Computed values

| Compound | Symmetry | System | Method | Result |
|---|---|---|---|---|
| Ti5Se4 | I4/m | Ir substituting for Ti (12-fold site), 1 in 15 | LAK | density of electronic states g(E) within roughly 0.4 eV on either side of the Fermi level 0.721 states/eV per atom |
| Sr₂Cu₃S₄O | Imm2 | - | v2-sregTM | density of electronic states g(E) within roughly 0.4 eV on either side of the Fermi level 0.496 states/eV per atom |
| La₂TiZnBi₂O₂ | P4̄m2 | - | r2SCAN+D3(BJ) | density of electronic states g(E) within roughly 0.4 eV on either side of the Fermi level 0.585 states/eV per atom |
| MgZr₃Ir₂NiAl₂ | Amm2 | - | HSE | density of electronic states g(E) within roughly 0.4 eV on either side of the Fermi level 0.519 states/eV per atom |
| Fe₆CoPt | Pmmm | Al replacing Co (Al_Co), 1-in-4 replacement | r²SCAN | density of electronic states g(E) within roughly 0.4 eV on either side of the Fermi level 0.526 states/eV per atom; spin polarization P close to the Fermi level -47.19 %; maximum site-projected spin moment 3.109 Bohr magnetons |
| Ti3Co5B2 | P4/mbm | - | r2SCAN+rVV10 | density of electronic states g(E) within roughly 0.4 eV on either side of the Fermi level 0.589 states/eV per atom |
| Au₃Zn₁₃ | Amm2 | - | HSEsol | density of electronic states g(E) within roughly 0.4 eV on either side of the Fermi level 0.266 states/eV per atom |
| Sr₂Rh₄Sn₃Sb | C222 | Ga replacing Sn (Ga_Sn) (5-fold site), 1-in-9 replacement | r²SCAN | density of electronic states g(E) within roughly 0.4 eV on either side of the Fermi level 0.503 states/eV per atom |
| ruthenia | Pa3̄ | Hf replacing Ru (Hf_Ru), 1-in-8 replacement | HSE | density of electronic states g(E) within roughly 0.4 eV on either side of the Fermi level 0.285 states/eV per atom |
| Rh₃CuGa₄ | P4/mmm | - | BEEF-vdW | density of electronic states g(E) within roughly 0.4 eV on either side of the Fermi level 0.353 states/eV per atom |
| Ca₃La₂ | R3̄m | neutral Ca self-interstitial (Caᵢ), calculated in a cell of 35 atoms | HSE12s | density of electronic states g(E) within roughly 0.4 eV on either side of the Fermi level 1.090 states/eV per atom |
| Ba₃Sc₂TaO₉ | P3̄m1 | - | HSE | density of electronic states g(E) within roughly 0.4 eV on either side of the Fermi level 0.438 states/eV per atom |